Formula; Space group; Case; Functional; Remark; Result
gaseous Zr(NCO)(OMe)3; -; name: (isocyanato)trimethoxozirconium; r2SCAN-D4//ωB97X-D3(BJ); "not checked against measurements; this method's vertical and adiabatic electronic energies are in an impossible order, so at least one is poor"; "IE_v 9.02 eV; adiabatic ionization energy 9.10 eV"
amorphous In2O3; -; "O atom (bonded to 4 In; 3.20 Å from the defect) at an O vacancy holding one H (charge +1; as H on metal; the missing O was bonded to 4 In; nearest metals In at 2.0 Å, In at 2.1 Å, In at 2.2 Å, In at 2.9 Å and In at 3.5 Å)"; r2SCAN; "not checked against measurements; a learned potential made the glass; without the cell's charged background, about 0.2 eV higher per unit of positive charge; with the core hole its sign may differ"; "initial-state O 1s binding energy relative to the average for oxygen in the defect-free film 0.00 eV; defect-induced initial-state shift in the O 1s binding energy of the same atom -0.12 eV"
ordered Hf0.5Zr0.5O2; Pc; vacancy-lanthanum pair (V_{O}–La_{Hf}), polar orthorhombic phase, Hf and Zr in alternate (001) planes, charge -2, spin 1/2, on the O site with 2 Hf and 1 Zr at a mean 2.11 Å, about C1 symmetry, nucleus: Zr with 7 O at 2.00 to 2.29 Å, with the most spin; HSE06; "hardly checked against measurements for such a metal; much of the isotropic part may be the PAW potential's error; the isotropic part is numerically unsure by about 3 MHz; the orbital term is left out, and may be large; the isotropic part lacks core polarization"; ⁹¹Zr Fermi contact term A_iso 25.2 MHz
one niobium atom replacing aluminum in the uppermost plane of the aluminum-terminated (001) face of theta-CuAl2; -; Nb moves off-site on relaxation; rev-vdW-DF2; -; "perpendicular height of niobium measured from the outermost atoms of the clean surface -0.16 Å; shift of Nb from its lattice site 0.96 Å; shortest d(Nb–Al) 2.64 Å; shortest d(Nb–Cu) 2.83 Å; atoms-in-molecules (AIM) charge of niobium -0.24 e; maximum atomic displacement d_max in the host 1.06 Å"
α-Al2O3 (surface orientation (0001), no adsorbates); -; ordered monolayer of the carboxylic acid C12H25NO2 (R-COOH → RCOO* + H*, R = 11-aminoundecyl, H* on a surface anion), 1-molecule cell, 5.11 molecules/nm²; r2SCAN+rVV10 on rev-vdW-DF2 geometries; not checked against measurements; reaction energy per molecule relative to the uncoated surface and gas-phase molecules (negative = favorable) -3.22 eV
gas-phase reaction GeHF3 + HF → GeF4 + H2; -; -; transition-state theory with Eckart tunneling on PBE0-D3(BJ)//ωB97X-D3(BJ); the same calculation in ωB97M-V missed its lab check on rates; "log10 rate constant (cm3 molecule-1 s-1, 100 °C, high-P limit) -33.3; log10 rate constant (cm3 molecule-1 s-1, 200 °C, high-P limit) -29.0; log10 rate constant (cm3 molecule-1 s-1, 300 °C, high-P limit) -26.2; log10 rate constant (cm3 molecule-1 s-1, 400 °C, high-P limit) -24.2"
OH-modified Si(111) with one Si–OH bond at every surface Si atom; -; "band of the rock of CH3 bonded to Si (mixed with the antisymmetric Si-C stretch of CH3 bonded to Si; the 2nd highest in wavenumber of 3 such; 2 modes per cell) at the reacting site after the step O-H* + SiMe3(NMe2) → O-SiMe3* + HNMe2, slab model with a cell area of 1.2 nm²"; r2SCAN+rVV10; "an idealized termination; the product may have lower forms"; proportion of the band due to the named motion 59 %
amorphous In-Zn oxide (In:Zn = 5:1); -; "O atom (bonded to 3 In; 2.43 Å from the defect) at interstitial H (charge +1; as a hydroxyl; nearest metals Zn at 2.4 Å, In at 2.7 Å, In at 2.8 Å, In at 3.0 Å and In at 3.5 Å)"; r2SCAN; "such values missed their lab check; a learned potential made the glass"; "C_Q(¹⁷O) 2.39 MHz; electric field gradient asymmetry parameter 0.79"
Mg/Hf(0001) (single adatom); -; -; transition-state theory on PBEsol; the same calculation in r2SCAN+rVV10 missed its lab check on barriers; hop frequency per pathway in the easiest direction at 25 °C 8.2e+10 s⁻¹
Re6 cluster on Ti(0001); -; most stable of the structures adsorbed flat; PBEsol; "the program warned about an electronic state; the slab's magnetism may be an artefact"; "r_min(Re-Re) within the cluster 2.50 Å; d_min(Ti_surf) 2.35 Å; net Hirshfeld spin moment of the cluster 0.0 Bohr magnetons; adhesion energy of the cluster to the support, without cluster relaxation energy (positive = attractive) 25.73 eV"
(0001) surface of ruthenium with every fcc hollow occupied by one hydrogen atom; -; "C atom (in C12H33HfN4, which has no bond to the surface; bonded to 2 H, N and C; C-N 1.46 Å, C-C 1.51 Å) of reacted Hf(NEtMe)4 (turned into C12H33HfN4 (with H from the slab, with no bond to the surface)), adsorbed at an areal density of 0.63/nm²"; r2SCAN ΔSCF on r2SCAN+rVV10 geometries; "its lab check passed, but had no case like this; other products may be lower; the hole is probably overscreened in this small cell"; C 1s BE (vs. E_F, one-point calibration to experiment) 286.00 eV
monoclinic HfO2; P21/c; Zr on Hf's site next to interstitial N, charge 0, spin 1/2, about C1 symmetry, nucleus: O with 1 N at 1.38 Å, 2 Hf at 2.16 to 2.22 Å and 1 Zr at 2.32 Å, 1.38 Å from the atom with the most spin; PBEsol on HSE06 geometries; this charge is never the stable one; "isotropic hyperfine interaction with the oxygen-17 nucleus -9.50 MHz; A_dip(¹⁷O) (A∥ = A_iso + 2A_dip) -36.6 MHz; e²qQ/h for ¹⁷O -8.84 MHz; Voronoi atomic spin population ρ 0.205 electrons"
cation–anion co-doped tetragonal ZrO2 (P42/nmc) with V on 3.12% of cation sites and N on 1.56% of anion sites; -; zero pressure, one Zr31VO63N SQS; PBEsol; the same calculation in r2SCAN+rVV10 missed its lab check; energy relative to the polar orthorhombic Pca2_1 phase 14.6 meV per formula unit
wurtzite aluminum nitride; P63mc; aluminum-site sodium (Na_{Al}), N↑ − N↓ equivalent to 2 μB at q = +2 and 3 μB at q = +1; r2SCAN; "the spin is unsure; may be a broken-symmetry spin state; one charge would lose its carrier to a band; such values missed their lab check"; "E(q = +2, R_eq of q = +1) − E(q = +2, R_eq of q = +2) 0.33 eV; mean number of phonons emitted (Huang–Rhys factor) on relaxing in charge state +2 from the charge +1 geometry 4.1; effective vibrational energy ħΩ of the charge +2 state along the +2/+1 configuration coordinate 55 meV; E(q = +1, R_eq of q = +2) − E(q = +1, R_eq of q = +1) 0.34 eV; mean number of phonons emitted (Huang–Rhys factor) on relaxing in charge state +1 from the charge +2 geometry 4.3; effective vibrational energy ħΩ of the charge +1 state along the +2/+1 configuration coordinate 57 meV"
TiC; Fm-3m; Ge migration by the vacancy mechanism, on C's site, paired with a vacancy of C, rich limits set by the pure elements or spontaneous vacancies, ignoring other compounds; r2SCAN; "this method missed its lab check; diffusion in real samples may be far faster"; "diffusion activation energy at the equilibrium vacancy concentration under Ti-rich conditions 2.55 eV; diffusion activation energy at the equilibrium vacancy concentration under C-rich conditions 3.36 eV"
lone zirconium atom on a free-standing one-layer GaS membrane with one missing S atom in the top face; -; adatom site after deposition from below; r2SCAN+rVV10; -; "electrons lost by Zr according to Bader charge analysis 1.64 e; Hirshfeld moment on Zr 0.00 Bohr magnetons; net spin magnetization 0.0 Bohr magnetons; nearest-neighbour Zr–S distance 2.41 Å; nearest-neighbour Zr–Ga distance 2.60 Å"
the product complex of the gas-phase protolysis Ir(EtCp)(CO)2 + HI → IrI(CO)2 + EtCpH; -; "singlet; EtCpH: 1-ethylcyclopentadiene"; ωB97X-D3(BJ); -; "entropy relative to the separated reactants at 298 K and 1 bar -163.1 J/(mol K); Hirshfeld partial charge summed over the first reactant's atoms 0.23 e"
ordered Ga0.25Al0.75P; P-43m; phosphorus-site hydrogen (H_{P}), ordered alloy; HSE06; a charge may not be stable; "(0/1-) acceptor level above the valence band 2.16 eV; (0/1-) acceptor level below the conduction band 0.15 eV; (1-/2-) double acceptor level above the valence band 2.20 eV; (1-/2-) double acceptor level below the conduction band 0.11 eV"
IGZO; P2/m; lithium-fluorine pair (Li_{Zn}–F_{O}), ordered cations, at the O site with nearest neighbours 3 In + 1 Zn (d_avg = 2.12 Å), spin moment 2 μB in the +2 charge state and 1 μB in the +1 charge state; HISS; "from an extrapolated curve; such barriers missed their lab check, and real ones can be far lower"; "classical e⁻ capture barrier (CCD curve crossing, q_initial = +2) 0.82 eV; Marcus-theory energy barrier to electron capture, initial charge +2 1.01 eV; Marcus barrier height for hole trapping at the defect with charge +1 0.15 eV"
4H-SiC; P63mc; Ti on Si's site next to a vacancy of Si, on the hexagonal site of Si and the quasi-cubic site of Si, net spin 2 μB at charge 0 and 3 μB at charge -1, in a metastable form at charge 0; r2SCAN; "the same atoms are lower as another defect; may be a broken-symmetry spin state; the spin is unsure; the pair isn't bound at some charges; such energies were too low in their lab check"; "E_em for electron capture at q = 0 (vertical, if radiative) 1.75 eV; vertical optical transition energy for electron ionization at q = -1 2.19 eV; vertical emission energy for radiative hole capture at charge state -1 0.42 eV; vertical photoionization energy for hole emission from charge state 0 0.85 eV"
amorphous form of Ga2O3; -; "Ga atom (bonded to 4 O; 3.80 Å from the defect) at interstitial H (charge -1; as H on metal; nearest metals Ga at 1.5 Å, Ga at 2.6 Å, Ga at 3.4 Å, Ga at 3.4 Å and Ga at 3.5 Å)"; HSE06 on r2SCAN geometries; "such values missed their lab check; a learned potential made the glass; usually not the lowest form at this charge"; ⁷¹Ga quadrupolar coupling constant C_Q 10.8 MHz
diffusion of the pair of substitutional Mn and a vacancy on Ni sites along the Σ3 (111)[1-10] symmetric tilt grain boundary in CsCl-type NiAl; -; -; PBEsol; not checked against measurements; ΔE_seg (reference: same defect in bulk NiAl, negative = segregation favored) -0.28 eV
Cu substituting for Ni at the coincidence interface of NiAl(110) with Si-terminated 3C-SiC(111); -; 1 solute per 1.16 nm², 10:14 surface unit cell match, twist angle 10.9°, SiC strain 1.4% and -0.6%; r2SCAN; "this method missed its lab check; an idealized interface, with no sites tried inside the SiC"; "Rice-Wang change in work of separation per solute atom, solute on the NiAl fracture surface (negative if embrittling) -0.14 eV; change in work of separation per unit area, solute on the NiAl fracture surface -0.02 J/m²"
p(2×2)-reconstructed Ge(100) slab (initially adsorbate-free, tilted dimers) with O added at a surface density of 1.6 nm⁻²; -; recoil ejection of GeO from the surface, GeO with its shared ligands kicked outward normal to the surface, its Ge bonded to 3 surface Ge and 1 surface O atoms, its O atoms making 1 bonds to surface Ge, Ge 0.82 Å under the uppermost atom, 1.28 nm², 0 K, one run at 6.565 eV recoil; r2SCAN molecular dynamics; -; "restoring force on GeO at 14.96 fs 3.81 eV/Å; restoring force on GeO at 30.94 fs 3.52 eV/Å; restoring force on GeO at 51.82 fs 2.03 eV/Å; restoring force on GeO at 75.73 fs 0.72 eV/Å; restoring force on GeO at 101.35 fs 1.59 eV/Å; restoring force on GeO at 135.63 fs 0.50 eV/Å"